First-principles data

formula; space group; case; theory; shear stress [GPa]
In₂TiF₆; C2/m; +1.5% [001]/[010] shear strain; LDA; 0.045
orthorhombic zinc silicon nitride; Pna2₁; +5.4% [001]/[100] shear strain; MS1; 5.439
InSbF6; C2/m; +0.75% shear strain between [100] and [010]; SevenNet-l3i5+D3(BJ) (machine-learned potential); -0.199